Simulation summary

vacancy-compensated Y-doped Hf0.5Zr0.5O2 (monoclinic, P21/c) with 6.25% Y on cation sites and 1.56% vacancies on O sites (clamped to the polar phase's (001) plane at -2% biaxial strain, in its own lowest orientation, one quasi-random Hf15Zr15Y2O63 cell) was studied in GGA-PBEsol (remark: not checked against measurements), where its total energy difference with respect to the Pca2_1 ferroelectric film equals -28.8 meV per formula unit.

Hf0.5Zr0.5O2, o-phase, Pbca, antipolar (clamped to the polar phase's (001) plane at +1% biaxial strain, in its own lowest orientation, one quasi-random Hf16Zr16O64 cell) was studied in HSE06 on r²SCAN+rVV10 geometries (remark: not checked against measurements), where its total energy difference with respect to the Pca2_1 ferroelectric film equals -10.7 meV per formula unit.

Within GGA-PBEsol, Pca2₁ ZrO2 with 6.25% Si on the cation sites (clamped to the polar phase's (111) plane at -1% biaxial strain, in its own lowest orientation, one quasi-random Zr30Si2O64 cell) (remark: not checked against measurements) is found to have a total energy difference with respect to the Pca2_1 ferroelectric film of 0.0 meV per formula unit.

Within r²SCAN+rVV10, the tetragonal polymorph of Hf0.5Zr0.5O2 (P42/nmc) with germanium replacing 6.25% of the host cations (clamped to the polar phase's (111) plane at -2% biaxial strain, in its own lowest orientation, one quasi-random Hf15Zr15Ge2O64 cell) (remark: this method missed its lab check; the tetragonal cell is distorted, and is tetragonal only on average) is found to have a total energy difference with respect to the Pca2_1 ferroelectric film of -27.8 meV per formula unit.

Al-doped orthorhombic Pbcn HfO2 with 6.25% of cation sites doped and charge-compensating O vacancies on 1.56% of O sites (clamped to the polar phase's (111) plane at +2% biaxial strain, in its own lowest orientation, one quasi-random Hf30Al2O63 cell) was studied in r²SCAN+rVV10 (remark: not checked against measurements), where its total energy difference with respect to the Pca2_1 ferroelectric film equals 37.8 meV per formula unit.

Within HSE06 on r²SCAN+rVV10 geometries, vacancy-compensated Ca-doped HfO2 (monoclinic, P21/c) with 3.12% Ca on cation sites and 1.56% vacancies on O sites (clamped to the polar phase's (001) plane at +1% biaxial strain, in its own lowest orientation, one quasi-random Hf31CaO63 cell) (remark: not checked against measurements) is found to have a total energy difference with respect to the Pca2_1 ferroelectric film of -55.6 meV per formula unit.

monoclinic (P21/c) HfO2 with Ba on 3.12% of the cation sites and compensating vacancies on 1.56% of the O sites (clamped to the polar phase's (001) plane at +2% biaxial strain, in its own lowest orientation, one quasi-random Hf31BaO63 cell) was studied in r2SCAN meta-GGA (remark: not checked against measurements), where its total energy difference with respect to the Pca2_1 ferroelectric film equals -70.9 meV per formula unit.

monoclinic (P21/c) ZrO2 with Mg on 3.12% of the cation sites and compensating vacancies on 1.56% of the O sites (clamped to the polar phase's (001) plane at +1% biaxial strain, in its own lowest orientation, one quasi-random Zr31MgO63 cell) was studied in r²SCAN+rVV10 (remark: not checked against measurements), where its total energy difference with respect to the Pca2_1 ferroelectric film equals -31.9 meV per formula unit.

Sc-doped orthorhombic Pbcn HfO2 with 6.25% of cation sites doped and charge-compensating O vacancies on 1.56% of O sites (clamped to the polar phase's (001) plane at -3% biaxial strain, in its own lowest orientation, one quasi-random Hf30Sc2O63 cell) was studied in r²SCAN+rVV10 (remark: not checked against measurements), where its total energy difference with respect to the Pca2_1 ferroelectric film equals 20.0 meV per formula unit.

Within r2SCAN meta-GGA, ZrO2, o-phase, Pbca, antipolar (clamped to the polar phase's (111) plane at +3% biaxial strain, in its own lowest orientation) (remark: not checked against measurements) is found to have a total energy difference with respect to the Pca2_1 ferroelectric film of 13.7 meV per formula unit.

Within GGA-PBEsol, vacancy-compensated Ga-doped Hf0.5Zr0.5O2 (monoclinic, P21/c) with 6.25% Ga on cation sites and 1.56% vacancies on O sites (clamped to the polar phase's (001) plane at -3% biaxial strain, in its own lowest orientation, one quasi-random Hf15Zr15Ga2O63 cell) (remark: not checked against measurements) is found to have a total energy difference with respect to the Pca2_1 ferroelectric film of -45.1 meV per formula unit.

antipolar orthorhombic (Pbca) Hf0.5Zr0.5O2 with Mg on 3.12% of the cation sites and compensating vacancies on 1.56% of the O sites (clamped to the polar phase's (111) plane at -1% biaxial strain, in its own lowest orientation, one quasi-random Zr16Hf15MgO63 cell) was studied in DFT-LDA (remark: not checked against measurements), where its total energy difference with respect to the Pca2_1 ferroelectric film equals -15.4 meV per formula unit.